Computed values

Compound	Symmetry	System	Theory	Remark	Result
Fe	Im-3m	interstitial N, ferromagnetic, most stable site, N next to 6 Fe, N taken from N2 gas	RPBE	this method missed its lab check on heats of solution	E_sol (no ZPE) 0.32 eV; E_sol (with ZPE) 0.34 eV
individual Mn atom on an uncovered AlN(10-10) substrate	-	-	transition-state theory on r2SCAN+rVV10	this method missed its lab check on barriers; the prefactor is assumed, and may be tenfold off	hop frequency per pathway in the second easiest direction at 25 °C 2.7e-11 s⁻¹; hop frequency per pathway in the second easiest direction at 100 °C 1.1e-06 s⁻¹; hop frequency per pathway in the second easiest direction at 250 °C 0.21 s⁻¹; hop frequency per pathway in the second easiest direction at 400 °C 170 s⁻¹
gas-phase dissociative electron attachment e⁻ + SnMeCl2 → SnMeCl⁻ + Cl	-	-	CCSD(T)//ωB97X-D3(BJ)	not checked against measurements	0 K thermochemical limit for the reaction 1.25 eV
Hf0.5Zr0.5O2:Y,Ga (P21/c monoclinic), Y on 3.12% and Ga on 3.12% of cation sites, compensating vacancies on 1.56% of O sites	-	fully relaxed, single Hf15Zr15YGaO63 SQS	r2SCAN	not checked against measurements	min(apc, bpc, cpc) 5.143 Å; bpc (apc ≤ bpc ≤ cpc) 5.197 Å; longest pseudocubic lattice constant 5.322 Å
bare CoSi2(111), ending in a Si-Co-Si trilayer	-	Cl atom (in Cl3Ta; bonded to Ta) of reacted TaCl5 (split into Cl3Ta (on Co and Si), Cl (on Si) and Cl (on Co and Si)), coverage 0.91 per nm²	r2SCAN ΔSCF on r2SCAN+rVV10 geometries	its lab check passed, but had no case like this; other products may be lower	BE(Cl 2p3/2) relative to the Fermi edge with single-line experimental calibration 197.99 eV
zinc-blende InAs	F-43m	Te on As's site, charge +1	HSE06	-	Te self-force constant (same in all directions) 6.8 eV/Å²
wurtzite GaN	P63mc	Ge on Ga's site next to a vacancy of N, charge 0, atom: Ge with 3 N at 1.98 Å, part of the defect	r2SCAN ΔSCF	such values missed their lab check	Ge 2p core-level binding energy shift relative to substitutional Ge on the Ga site in charge state +1 -2.01 eV; initial-state term of ΔEB(Ge 2p) (reference: Ge on the Ga site, defect charge +1) -1.78 eV; Ge 2p XPS shift due to final-state effects (referenced to germanium substituting for gallium in the +1 charge state) -0.23 eV
single Mn atom on free-standing monolayer 1H-WSe2 with one Se of the top layer substituted by O	-	initial adsorption site, atom arriving from below	r2SCAN+rVV10	this method missed its lab check	out-of-plane position relative to the sheet center plane -3.44 Å